Calculated properties

At the r2SCAN molecular dynamics level, one impact of a neutral 25 eV Ar atom on aminated monoclinic HfO2(001), with 3.8 bridging NH2 and 3.8 bridging OH per nm², after adding 3.8 HF per nm² (along the normal, straight-in line passing 0.12 Å from F (z = +0.3 Å) and 1.94 Å from Hf (z = −0.8 Å), z from the top, slab at 0 K) (remark: one trajectory, not a mean) shows a largest depth attained by Ar along the inward normal from the uppermost host atom (negative above it) of -0.69 angstrom, a r_min(projectile–F) over the trajectory of 1.55 angstrom, a r_min(projectile–H) over the trajectory of 2.20 angstrom, a r_min(projectile–Hf) over the trajectory of 2.53 angstrom, a r_min(projectile–N) over the trajectory of 3.09 angstrom and a r_min(projectile–O) over the trajectory of 2.47 angstrom.
According to r2SCAN molecular dynamics, one impact of a neutral 35 eV Ar atom on rearranged form of amorphous Al2O3 with F (incident along the normal, on a line that passes 1.32 Å from F 0.7 Å above the top and 1.45 Å from Al 0.5 Å below the top, slab at 0 K) (remark: one trajectory, not a mean; a learned potential made the glass) has a largest depth attained by Ar along the inward normal from the uppermost host atom (negative above it) of 0.87 angstrom, a r_min(projectile–Al) over the trajectory of 2.03 angstrom, a r_min(projectile–F) over the trajectory of 1.73 angstrom, a r_min(projectile–O) over the trajectory of 1.68 angstrom, a highest single-atom aluminum recoil energy in the target of 1.70 eV and a highest single-atom oxygen recoil energy in the target of 9.26 eV.
According to r2SCAN molecular dynamics, one impact of a neutral 50 eV Ar atom on AlN(0001), with NH2 on three in four of the top Al atoms and NH3 on the rest (incident along the normal, on a line that passes 0.88 Å from H 0.5 Å above the top and 0.77 Å from H 0.3 Å above the top, slab at 0 K) (remark: one trajectory, not a mean) has a largest depth attained by Ar along the inward normal from the uppermost host atom (negative above it) of 1.68 angstrom, a r_min(projectile–Al) over the trajectory of 1.96 angstrom, a r_min(projectile–H) over the trajectory of 1.61 angstrom, a r_min(projectile–N) over the trajectory of 1.48 angstrom, a highest single-atom nitrogen recoil energy in the target of 7.68 eV and a highest single-atom aluminum recoil energy in the target of 14.72 eV.
At the r2SCAN molecular dynamics level, one impact of a neutral 25 eV Ar atom on α-quartz SiO2(0001) with 9.7 geminal silanols per nm², after 6.3 exchanges per nm² of OH for F (incident along the normal, aimed at a point 0.1 Å from the highest Si atom, on a line that passes 1.10 Å from F 0.1 Å above the top and 1.50 Å from O 0.4 Å below the top, slab at 0 K) (remark: one trajectory, not a mean) shows a largest depth attained by Ar along the inward normal from the uppermost host atom (negative above it) of -0.33 angstrom, a r_min(projectile–F) over the trajectory of 1.73 angstrom, a r_min(projectile–H) over the trajectory of 2.04 angstrom, a r_min(projectile–O) over the trajectory of 1.93 angstrom and a r_min(projectile–Si) over the trajectory of 1.72 angstrom.
At the r2SCAN molecular dynamics level, one impact of a neutral 15 eV Ar atom on pristine Si0.5Ge0.5(100) in the p(2×2) asymmetric-dimer configuration (impinging along the normal 0.1 Å from the centre of the widest gap in the top atoms, path 0.51 Å from Ge at depth 2.9 Å and 1.52 Å from Ge at depth 4.3 Å below the top, 0 K substrate) (remark: one trajectory, not a mean) shows a largest depth attained by Ar along the inward normal from the uppermost host atom (negative above it) of 1.42 angstrom, a r_min(projectile–Ge) over the trajectory of 1.90 angstrom, a r_min(projectile–Si) over the trajectory of 2.50 angstrom, a highest single-atom silicon recoil energy in the target of 0.90 eV and a highest single-atom germanium recoil energy in the target of 2.75 eV.